Calculated properties

trigonal Sc3As2S (space group P-3m1), +3.6% (0001) biaxial strain, out-of-plane dimension fixed by LDA -> density of states within about 0.2 eV of the Fermi energy 0.353 states/eV per atom, strain energy 33.17 meV atom⁻¹, mean biaxial stress (tension positive) 7.426 GPa
CrB-type HfAl (space group Cmcm) by r2SCAN+rVV10 -> density of states within about 0.2 eV of the Fermi energy 0.511 states/eV per atom, Fermi velocity averaged over the Fermi surface 5.261 10⁵ m/s
tetragonal AlCu3 (space group P4/mmm) by PBEsol -> density of states within about 0.2 eV of the Fermi energy 0.303 states/eV per atom, Fermi velocity averaged over the Fermi surface 9.982 10⁵ m/s, direction-averaged Drude plasma frequency 8.778 eV, basal-plane Drude plasma energy ħω_p 8.818 eV, unscreened plasma frequency along c 8.698 eV, direction-averaged ρλ 7.084 10⁻¹⁶ Ω m²
Cu2SnGeTe4 (space group Fmm2), on the lattice of Na2SnGeTe4 by PBEsol -> density of states within about 0.2 eV of the Fermi energy 0.453 states/eV per atom
tetragonal Au5Li (space group P4/mmm) by SOGGA (remark: doubtful) -> density of states within about 0.2 eV of the Fermi energy 0.241 states/eV per atom
LaAs2O4I (space group P4/mmm) by PBEsol -> density of states within about 0.2 eV of the Fermi energy 0.055 states/eV per atom
HfCo2Ga (space group Fm-3m), -3% uniaxial strain along [111] by r2SCAN -> density of states within about 0.2 eV of the Fermi energy 0.323 states/eV per atom, Fermi velocity averaged over the Fermi surface 4.443 10⁵ m/s, spin polarization P close to the Fermi level 79.93 %, largest local magnetic moment (spin contribution) 0.754 μB, strain energy 10.98 meV atom⁻¹, uniaxial stress (tension positive) -9.166 GPa
Fe5Pt (space group Cmmm) by HSE06 -> density of states within about 0.2 eV of the Fermi energy 0.330 states/eV per atom, spin polarization P close to the Fermi level -36.23 %, largest local magnetic moment (spin contribution) 3.247 μB
Ta4VC2N3 (space group P3m1) by mBEEF -> density of states within about 0.2 eV of the Fermi energy 0.452 states/eV per atom
LaCuP (space group I41md), on the lattice of LaRhP by r2SCAN -> density of states within about 0.2 eV of the Fermi energy 0.630 states/eV per atom, direction-averaged Drude plasma frequency 2.813 eV, basal-plane Drude plasma energy ħω_p 2.970 eV, unscreened plasma frequency along c 2.469 eV, direction-averaged ρλ 20.53 10⁻¹⁶ Ω m², resistivity–mean free path product in the basal plane 18.82 10⁻¹⁶ Ω m²
BaCaIrAgN (space group Imma) by r2SCAN -> density of states within about 0.2 eV of the Fermi energy 0.404 states/eV per atom
SrAgAuGe2 (space group I-4m2) by HSE06 -> density of states within about 0.2 eV of the Fermi energy 0.279 states/eV per atom
tetragonal Mg2YZn3 (space group P4/mmm) by HSE12s (remark: doubtful) -> density of states within about 0.2 eV of the Fermi energy 0.371 states/eV per atom
cubic RhIr7 (space group Fm-3m) by MS2 -> density of states within about 0.2 eV of the Fermi energy 0.920 states/eV per atom
cubic Er3InC (space group Pm-3m), constrained to the Er3InO lattice by PBEsol (remark: doubtful) -> density of states within about 0.2 eV of the Fermi energy 2.864 states/eV per atom
orthorhombic Nb2CN (space group Pmmn) by LDA -> density of states within about 0.2 eV of the Fermi energy 0.413 states/eV per atom